crystal & case & method & remark & net Bader charge of the silicon atom under attack [e] & partial charge (Bader) on the leaving C [e] \\
\hline
amorphous SiC:H with a hydrogen content of 42 at.% (simulation cell Si$_{40}$C$_{44}$H$_{60}$) & reaction Si-C + HF → Si-F + H-C of one molecule with one Si-C bond, at one 1.9 Å bond picked for a low transition state, with the attacked Si bonded to 4 C, and the leaving C to 4 Si at angles of 86°, 121° and 122° to the bond, before the molecule comes & r²SCAN+rVV10 & the glass is a bond-switching model & 2.72 & -2.68 \\